Simulation summary

Formula	Symmetry	System	Theory	Remark	Result
zinc-blende GaAs	F-43m	O on As's site next to Sn on Ga's site, charge 0, atom: O with 3 Ga at 2.00 Å, part of the defect	PBEsol ΔSCF on r2SCAN geometries	such values missed their lab check; one k-point can split like atoms by about 0.3 eV; less sure, as charge may have moved towards the hole	O 1s BE shift referenced to the oxygen-on-arsenic defect with charge +1 -0.50 eV
amorphous In-Ga-Zn oxide (In:Ga:Zn = 1:2:1)	-	O atom (neighbours Ga at 1.81 Å (which has 4 O), In at 2.07 Å (4 O), In at 2.42 Å (6 O); 2.03 Å from the defect) at an O vacancy (charge +2; the missing O was bonded to 1 In and 2 Ga; nearest metals Ga at 2.0 Å, In at 2.4 Å, Ga at 3.0 Å, Ga at 3.1 Å and Ga at 3.2 Å)	r2SCAN ΔSCF	not checked against measurements; a learned potential made the glass; without the cell's charged background, about 0.2 eV higher per unit of positive charge	O 1s core-level shift (CLS) from the mean O binding energy in the pristine film -0.29 eV
baddeleyite-type hafnium oxide	-	nearest-neighbor Si_Hf–Zr_Hf pair, charge 0, atom: O with 1 Si at 1.70 Å, 1 Zr at 2.37 Å and 2 Hf at 2.43 to 2.77 Å, 1.7 Å from the defect	r2SCAN ΔSCF	such values missed their lab check	O 1s binding energy shift with respect to the corresponding site in the pristine bulk 0.32 eV; O 1s core-level shift with respect to the site-averaged pristine bulk value 0.56 eV; initial-state O 1s binding-energy shift with respect to the corresponding site in the pristine crystal 0.21 eV; final-state term of the O 1s CLS (referenced to the equivalent site in the defect-free bulk) 0.11 eV
hydroxylated anatase TiO2(001), with 4.7 terminal OH per nm²	-	O atom (in C3H6O; bonded to C, and to Ti of the surface; accepting an H bond from O) of reacted acetone (turned into C3H7O2 (with OH from the slab, on Ti)), coverage 0.78 per nm²	PBEsol ΔSCF on r2SCAN+rVV10 geometries	not checked against measurements; the real surface's full reconstruction is left out; other products may be lower	core-level O 1s binding-energy shift (relative to O bonded to C in gaseous acetone) -1.03 eV
m-zirconia	-	nearest-neighbor N_O–Nb_Zr pair, charge 0, on the O site with 4 Zr at 2.15 to 2.27 Å, atom: O with 1 Nb at 1.97 Å and 2 Zr at 2.14 to 2.21 Å, 2.0 Å from the defect	HSE06 ΔSCF on r2SCAN geometries	such values missed their lab check	O 1s binding energy shift with respect to the corresponding site in the pristine bulk 0.22 eV; O 1s core-level shift with respect to the site-averaged pristine bulk value -0.03 eV
Al2O3 on Al0.25Ga0.75N(0001)	-	O atom (bonded to 3 Al at 1.73 to 1.94 Å; 1.9 Å from the defect's centre; 4.2 Å into the amorphous Al2O3 from the interface at the Ga face (0001) of Al0.25Ga0.75N) at an O vacancy (charge 0; 2.7 Å into the amorphous Al2O3 from the interface at the Ga face (0001) of Al0.25Ga0.75N) in a stack	r2SCAN ΔSCF on HSE06 geometries	atoms' shifts narrowly missed their lab check; one small model of the interface; the glass has partly ordered; atoms move off their sites	ΔEB(O 1s) relative to the same atom in the defect-free system 0.75 eV
amorphous In-Ga-Zn oxide (In:Ga:Zn = 1:3:2)	-	O atom (neighbours Ga at 1.82 Å (which has 4 O), Ga at 1.88 Å (4 O), Zn at 1.96 Å (3 O); 2.97 Å from the defect) at an O vacancy (charge 0; the missing O was bonded to 1 In and 2 Zn; nearest metals Zn at 1.8 Å, In at 1.8 Å, Zn at 1.8 Å, In at 3.4 Å and In at 3.4 Å)	HSE06 ΔSCF on r2SCAN geometries	not checked against measurements; a learned potential made the glass	O 1s core-level shift (CLS) from the mean O binding energy in the pristine film 0.22 eV
amorphous In-Ga-O with In:Ga = 1:1	-	O atom (neighbours Ga at 1.84 Å (which has 4 O), Ga at 2.08 Å (5 O), Ga at 2.18 Å (5 O), In at 2.23 Å (6 O)), defect-free, quenched sample 8	HSE06 ΔSCF on r2SCAN geometries	not checked against measurements; a learned potential made the glass	O 1s core-level shift (CLS) from the mean O binding energy in the pristine film -0.23 eV
a-HfO2/a-InGaZn4O7 stack	-	O atom (bonded to 1 H at 0.97 Å, 1 Zn at 1.96 Å and 1 Hf at 2.18 Å; bonded to the added H; 0.7 Å into the amorphous InGaZn4O7 from the interface) at an O vacancy with added 2 H (charge +4; 2.0 Å into the amorphous InGaZn4O7 from the interface) in a stack	r2SCAN ΔSCF on HSE06 geometries	atoms' shifts narrowly missed their lab check; one small model of the interface; includes a wider rearrangement of the stack; the passivant doesn't stay bonded at the defect	O 1s chemical shift from the average binding energy in the bulk-like region of the amorphous InGaZn4O7 in the absence of the defect 1.62 eV
amorphous In-Zn oxide (In:Zn = 1:2)	-	O atom (neighbours Zn at 1.97 Å (which has 4 O), Zn at 1.98 Å (4 O), Zn at 2.02 Å (4 O), In at 2.16 Å (6 O)), defect-free, quenched sample 3	r2SCAN ΔSCF	not checked against measurements; a learned potential made the glass	O 1s core-level shift (CLS) from the mean O binding energy in the pristine film -0.09 eV
bare h-La2O3(0001)	-	O atom (bonded to H and C, and to La of the surface) of intact adsorbed acetic acid, coverage 0.83 per nm²	PBEsol ΔSCF on r2SCAN+rVV10 geometries	its lab check passed, but had no case like this; the substrate's O line converged slowly; at best metastable, as a reacted form is lower; a little less sure, as it converged slowly	O 1s relative binding energy (substrate line set to zero) 3.56 eV
amorphous Al2O3 on amorphous InGa3Zn2O8	-	O atom (bonded to 3 Al at 1.80 to 2.01 Å; 5.1 Å from the defect's centre; 3.2 Å into the amorphous Al2O3 from the interface) at an O vacancy (charge +2; 1.2 Å into the amorphous Al2O3 from the interface) in a stack	r2SCAN ΔSCF on HSE06 geometries	atoms' shifts narrowly missed their lab check; one small model of the interface; includes a wider rearrangement of the stack; atoms move off their sites	ΔEB(O 1s) relative to the same atom in the defect-free system 0.97 eV
amorphous In-Ga oxide (In:Ga = 1:2)	-	O atom (neighbours Ga at 1.90 Å (which has 3 O), Ga at 1.91 Å (5 O), In at 2.14 Å (6 O); 2.98 Å from the defect) at an O vacancy holding one H (charge -1; as H on metal; the missing O was bonded to 3 Ga; nearest metals Ga at 1.9 Å, Ga at 2.2 Å, Ga at 2.5 Å, Ga at 2.5 Å and Ga at 2.9 Å)	HSE06 ΔSCF on r2SCAN geometries	not checked against measurements; a learned potential made the glass; metals trap two of the electrons, and in HSE06 such forms are almost never as stable as charge +1; includes a lasting rearrangement of the glass; without the cell's charged background, about 0.2 eV higher per unit of positive charge	O 1s core-level shift (CLS) from the mean O binding energy in the pristine film -0.43 eV
amorphous SiO2 on amorphous InGaZnO4	-	O atom (bonded to 2 In at 2.07 to 2.11 Å and 1 W at 2.22 Å; bonded to the added W; 6.0 Å into the amorphous InGaZnO4 from the other interface) at W on Ga's site with added H (charge +4; 6.8 Å into the amorphous InGaZnO4 from the interface) in a stack	HSE06 ΔSCF	atoms' shifts narrowly missed their lab check; one small model of the interface; includes a wider rearrangement of the stack; an unsure alignment	ΔEB(O 1s) relative to the same atom in the defect-free system 1.29 eV
amorphous Ga-Zn-O with Ga:Zn = 1:1	-	O atom (neighbours Ga at 1.83 Å (which has 4 O), Ga at 1.93 Å (4 O), Ga at 1.97 Å (4 O); 2.11 Å from the defect) at an O vacancy (charge +2; the missing O was bonded to 2 Ga and 1 Zn; nearest metals Ga at 1.8 Å, Zn at 2.5 Å, Ga at 2.6 Å, Ga at 2.7 Å and Ga at 3.4 Å)	HSE06 ΔSCF on r2SCAN geometries	not checked against measurements; a learned potential made the glass; includes a lasting rearrangement of the glass; without the cell's charged background, about 0.2 eV higher per unit of positive charge	O 1s core-level shift (CLS) from the mean O binding energy in the pristine film 1.32 eV
a-In–Ga–Zn–O with cation ratio In:Ga:Zn = 1:1:2	-	O atom (of those within 4 Å) whose 1s level changes most at an O vacancy holding one H (charge +1)	LAK ΔSCF on r2SCAN geometries	not checked against measurements; a learned potential made the glass; without the cell's charged background, about 0.2 eV higher per unit of positive charge; some sites include a lasting rearrangement of the glass	ΔEB(O 1s) relative to the O average in the defect-free film (mean of 24 sites) 0.30 eV; ΔBE(O 1s) relative to the O mean in the defect-free film (min of 24 sites) -0.94 eV; ΔBE(O 1s) relative to the O mean in the defect-free film (max of 24 sites) 1.16 eV; O 1s XPS binding energy shift from the oxygen average of the defect-free film, mean of the 3 sites coordinated to 1 Ga and 2 Zn 0.10 eV; O 1s XPS binding energy shift from the oxygen average of the defect-free film, mean of the 3 sites coordinated to 1 Ga and 3 Zn 0.86 eV; O 1s XPS binding energy shift from the oxygen average of the defect-free film, mean of the 3 sites coordinated to 1 In and 2 Ga 0.55 eV
a-HfO2/a-InGa3Zn2O8 stack	-	O atom (bonded to 2 Ga at 1.84 to 1.93 Å and 1 Hf at 2.14 Å; 3.2 Å from the defect's centre; 0.6 Å into the amorphous InGa3Zn2O8 from the interface) at a Ga vacancy with added H (charge -2; 3.0 Å into the amorphous InGa3Zn2O8 from the interface) in a stack	HSE06 ΔSCF	atoms' shifts narrowly missed their lab check; one small model of the interface; includes a wider rearrangement of the stack; an unsure alignment	ΔEB(O 1s) relative to the same atom in the defect-free system 0.37 eV
HZO	Pc	nearest-neighbor La_Hf–La_Zr pair, polar orthorhombic phase, Hf and Zr in alternate (001) planes, charge 0, atom: O with 1 O at 1.50 Å, 2 Hf at 2.21 to 2.27 Å and 1 Zr at 2.40 Å, 4.5 Å from the defect	r2SCAN ΔSCF	such values missed their lab check; less sure, as charge may have moved towards the hole	O 1s binding energy shift with respect to the corresponding site in the pristine bulk 3.06 eV; O 1s core-level shift with respect to the site-averaged pristine bulk value 2.84 eV; final-state term of the O 1s CLS (referenced to the equivalent site in the defect-free bulk) -0.07 eV
amorphous Ga-Zn oxide (Ga:Zn = 1:5)	-	O atom (of a hydroxyl; neighbours Zn at 2.00 Å (which has 4 O), Zn at 2.00 Å (4 O), Zn at 2.20 Å (3 O); H at 0.994 Å; 0.99 Å from the defect) at interstitial H (charge -1; as a hydroxyl; nearest metals Zn at 2.3 Å, Zn at 2.3 Å, Zn at 2.4 Å, Zn at 2.6 Å and Zn at 2.9 Å)	r2SCAN ΔSCF	a learned potential made the glass; it may ionize in a larger cell; metals trap two of the electrons, and in HSE06 such forms are almost never as stable as charge +1; includes a lasting rearrangement of the glass; without the cell's charged background, about 0.2 eV higher per unit of positive charge	O 1s core-level shift (CLS) from the mean O binding energy in the pristine film 1.05 eV
a-Al2O3/a-InGaZnO4 stack	-	O atom (bonded to 4 Al at 1.75 to 2.23 Å; 2.5 Å from the defect's centre; 3.3 Å into the amorphous Al2O3 from the interface) at interstitial O (charge -2; 1.8 Å into the amorphous Al2O3 from the interface) in a stack	PBEsol ΔSCF on HSE06 geometries	atoms' shifts narrowly missed their lab check; one small model of the interface; includes a wider rearrangement of the stack; atoms move off their sites	O 1s chemical shift from the average binding energy in the bulk-like region of the amorphous Al2O3 in the absence of the defect -0.49 eV; initial-state component of the O 1s binding-energy shift, referenced to the average peak position inside the pristine a-Al2O3 -0.40 eV; final-state relaxation component of the oxygen 1s photoemission shift from the average line inside the amorphous Al2O3 before the defect is introduced -0.09 eV
W(110) surface with a 1/2 ML (2×1) oxygen overlayer in threefold sites	-	O atom (in ClMoO2; bonded to Mo, and to W of the surface; one of 2 alike) of the adsorbed product of the step MoO2Cl2 → MoO2Cl* + Cl*, coverage 0.88 per nm²	RPBE ΔSCF on r2SCAN+rVV10 geometries	not checked against measurements; the product may have lower forms	ΔBE(O 1s) vs. O bonded to Mo in MoO2Cl2(g) (adsorbate-free surface work function Φ added) -3.29 eV
amorphous In-Zn-O with In:Zn = 1:1	-	O atom (of a hydroxyl; neighbours Zn at 2.08 Å (which has 4 O), In at 2.25 Å (5 O), In at 2.39 Å (6 O); H at 1.002 Å; 1.0 Å from the defect) at interstitial H (charge -1; as a hydroxyl; nearest metals In at 2.6 Å, Zn at 2.6 Å, In at 2.6 Å, In at 2.9 Å and Zn at 2.9 Å)	HSE06 ΔSCF on r2SCAN geometries	a learned potential made the glass; metals trap two of the electrons, and in HSE06 such forms are almost never as stable as charge +1; includes a lasting rearrangement of the glass; without the cell's charged background, about 0.2 eV higher per unit of positive charge	O 1s core-level shift (CLS) from the mean O binding energy in the pristine film 1.12 eV
amorphous In-Ga-O with In:Ga = 1:5	-	O atom (neighbours Ga at 1.88 Å (which has 4 O), Ga at 1.88 Å (4 O), Ga at 1.94 Å (4 O)), defect-free, quenched sample 5	r2SCAN ΔSCF	not checked against measurements; a learned potential made the glass	O 1s core-level shift (CLS) from the mean O binding energy in the pristine film 0.52 eV
a-In–Ga–Zn–O with cation ratio In:Ga:Zn = 3:2:1	-	O atom (neighbours Ga at 1.85 Å (which has 4 O), Ga at 2.00 Å (4 O), In at 2.21 Å (6 O), In at 2.32 Å (5 O); 3.21 Å from the defect) at interstitial H (charge -1; as H on metal; nearest metals In at 1.8 Å, In at 1.9 Å, Ga at 2.9 Å, Ga at 3.0 Å and Ga at 3.1 Å)	LAK ΔSCF on r2SCAN geometries	not checked against measurements; a learned potential made the glass; usually not the lowest form at this charge; includes a lasting rearrangement of the glass; without the cell's charged background, about 0.2 eV higher per unit of positive charge	O 1s core-level shift (CLS) from the mean O binding energy in the pristine film 0.43 eV